At the rev-vdW-DF2 level, the band of the O-H stretch of hydrogen-bonded OH bonded to Si (one mode per cell) at the reacting site after the step B-O-H* + HfCl4 → B-O-HfCl3* + HCl (earlier: BCl3 binds at O-H and loses Cl as HCl, then H2O replaces the grafted group's Cl with OH, releasing HCl (twice)) on (101)-oriented alpha-cristobalite SiO2 with 4.9 Q3 Si-OH surface sites per nm² (lateral cell size 1.6 nm²) (remark: such values missed their lab check in r2SCAN+rVV10; the product may have lower forms) shows a harmonic frequency of 3212 cm^-1.

At the r2SCAN+rVV10 level, the reaction Si-Si + CH3OH → Si-OCH3 + H-Si of one molecule with one Si-Si bond in a-Si:H (10% H, H12Si108 cell) (reaction at one typical bond 2.36 Å long, with 4 Si around the attacked silicon and 4 Si around the outgoing one, whose remaining bonds lie 88°, 102° and 111° from the reacting bond) (remark: a learned potential made the glass; some cells of the glass have a lower form; the highest of 3 saddles) shows a zero-point vibrational energy (ZPVE) correction to the saddle-point energy relative to the free molecule and the gas-free glass of -0.09 eV.

According to RPBE + harmonic transition-state theory on rescaled rev-vdW-DF2 geometries and vibrations, inward transport of nitrogen atoms at the (110)-oriented copper surface (1.8 N/nm², most stable site at depth ≤ 2.15 Å → most stable site at 2.15–4.3 Å depth) (remark: the same calculation in rev-vdW-DF2 missed its lab check; a host atom moved far off its site; a whole plane shifted sideways, so it may depend on the slab's size) has a log₁₀[k(200 °C)/s⁻¹] of 1.7, a log₁₀[k(300 °C)/s⁻¹] of 3.6 and a log₁₀[k(400 °C)/s⁻¹] of 5.0.

At the HISS level, an N dangling bond (backed by two Si and one Ga) near the interface of Si3N4 on the polar faces of Al0.25Ga0.75N (1.5 Å into the amorphous Si3N4 from interface 1, the metal face, (0001), of Al0.25Ga0.75N against Si3N4, total charge 0, reaction: N-H + H′2 → N-H′ + HH′) (remark: one path at one site in one model; not checked against measurements) shows an IS energy vs. isolated neutral passivated site + H2(g) of 0.81 eV, a TS energy vs. isolated neutral passivated site + H2(g) of 2.42 eV and a final-state energy EFS measured from the neutral passivated site and gas-phase H2 at infinite separation of 0.81 eV.

According to r2SCAN on r2SCAN+rVV10 geometries, a surface O atom (bonded to Y, and to Ti of the adsorbate; 0.8 Å above the adsorbate-free surface's top heavy atom) beside the adsorbed product of the step O-H* + TiCl4 → O-TiCl3* + HCl on hydroxylated (111) surface of bixbyite-type Y2O3 with a bridging OH coverage of 3.1 nm⁻² (adsorption density 0.52 nm⁻²) (remark: the product may have lower forms) has a ground-state q_Bader(O) of -1.02 e and a Q_Bader of O (final state, incl. core-hole charge) of -0.64 e.

At the PBEsol on HSE06 geometries level, a defect pair of Ta incorporated on the Hf sublattice and a N interstitial in monoclinic hafnium oxide (charge +1, spin 1/2, about C1 symmetry, nucleus: O with 4 Hf at 2.13 to 2.29 Å, 2.79 Å from the atom with the most spin) (remark: this charge is never the stable one) shows a ¹⁷O A_iso of -5.18 MHz, a ¹⁷O dipolar hyperfine coupling T (A∥ = a_iso + 2T) of -2.35 MHz, a ¹⁷O NQCC of -0.77 MHz and a net unpaired spin inside the atomic Voronoi polyhedron of 0.014 electrons.

At the r2SCAN level, the 13 O atoms (those within 4 Å of the defect) at an O vacancy (charge +2; the missing O was bonded to 2 In and 1 Ga; nearest metals Ga at 2.2 Å, In at 2.5 Å, Ga at 2.5 Å, In at 2.9 Å and In at 3.5 Å) in amorphous In-Ga oxide (In:Ga = 1:2) (remark: not checked against measurements; a learned potential made the glass; without the cell's charged background, about 0.2 eV higher per unit of positive charge) shows a mean O 1s ΔBE (initial state, same atoms, defective minus defect-free) of 0.13 eV.

At the r2SCAN+rVV10 level, polar orthorhombic (Pca21) HfO2 with Sn on 6.25% of the cation sites (clamped to the polar phase's (111) plane at -2% biaxial strain, in its own lowest orientation, one quasi-random Hf30Sn2O64 cell) shows a mean Bader net atomic charge on tin of 2.62 e, a mean Bader net atomic charge on hafnium of 2.73 e and a mean Bader net atomic charge on oxygen of -1.36 e.

According to r2SCAN, InGaZnO4 (R3m) containing 1.4×10²¹ cm⁻³ of Re_In defects (11.1% of In sites) (crystalline, separate Ga and Zn layers, periodic dopants (q = 0), undoped r2SCAN cell, w/o SOC) (remark: not checked against measurements) has a calculated VBM-referenced mean energy of the in-gap impurity band (IB) for majority spin of 0.91 eV, a calculated offset from the valence band maximum to the bottom of the majority-spin in-gap dopant band of 0.75 eV, a calculated upper edge of the majority-spin impurity band in the gap, measured from the valence band maximum of 1.00 eV, a fractional occupancy f of the majority-spin impurity band within the gap of 100 %, a Re character of the majority-spin in-gap impurity band of 66 % and a degree of localisation of the majority-spin in-gap impurity band on the atoms neighbouring Re of 17 %.

According to dielectric-dependent range-separated hybrid r2SCAN, an adatom of Zr on free-standing monolayer h-BN (remark: the conduction band edge is a weakly bound state; a charge is only barely stable; such values missed their lab check) has a (2+/+) double donor level below the conduction band of 7.67 eV.

According to r2SCAN+rVV10, an O dangling bond (backed by two Hf) with Cl in place of the O near the interface of amorphous HfO2 on monolayer MoS2 (a-HfO2 side of interface 2, d = 1.4 Å) (remark: one site in one model; shallow levels aren't counted) has a most stable charge state from VBM to CBM of ML MoS2 of 0.00 e.

According to PBEsol on rescaled r2SCAN geometries, a freestanding (111) thin film (t = 0.76 nm) of CoSi (cobalt monosilicide) (P213) (H-covered top face (3 atoms per nm², ordered), Co termination cut 0.71 Å above the next Si layer, opposite face unlike it, 12 atomic planes) (remark: functionals differ widely on its moments) has a density of states at the Fermi energy per conductor atom of 0.660 states/(eV atom).

According to DD-r2SCAN, a defect pair of Ge incorporated on the Ga sublattice and N incorporated on the O sublattice in beta-gallium oxide (C2/m) (energetically preferred configuration in each charge state) (remark: its two charges lie on unlike sites or axes; not checked against measurements) has a (+/0) donor level above the valence band of 2.61 eV, a pressure derivative of the (+1/0) level position above the valence-band maximum of 0 meV/GPa and a pressure dependence of the (+1/0) level depth below EC, d(EC − ET)/dP of 45 meV/GPa.

According to ωB97M(2) with measured sublimation enthalpies, the reaction MoCp2Cl2(g) + 5 O2(g) → Mo(s) + Cl2(g) + 10 CO(g) + 5 H2(g) (remark: the same calculation in ωB97M-V missed its lab check) has a ΔH_298K for the reaction of -10.61 eV.

At the rev-vdW-DF2 level, outward hopping of B atoms at the stepped (211) facet of Ir (boron at 1.4 atoms per nm², moving from its lowest energy minimum at depths of 2.15 to 4.3 Å to its lowest at depths up to 2.15 Å) (remark: not checked against measurements) shows an effective barrier for the overall process, ZPE not included of 1.72 eV, a change in the energy barrier on including zero-point energy of -0.05 eV and a rate prefactor ν at 300 °C of 1.1e+13 s⁻¹.

At the r2SCAN-D4/SMD//B3LYP-D4 level, hydrolysis of Si(GeH3)3–GeH3 (a cluster mimicking SiGe) at the Si–Ge bond promoted by NH3(aq) (3 extra explicit H2O, [etchant] = 1 M, associative pathway) (remark: this method missed its lab check; the change with temperature is unreliable; ωB97M-V's barriers for Ge and SiGe are far above those from measured etch rates) shows a base-10 logarithm of the per-bond Eyring rate in s⁻¹ at 80 °C and an etchant concentration of 1 mol L⁻¹ of -1.0.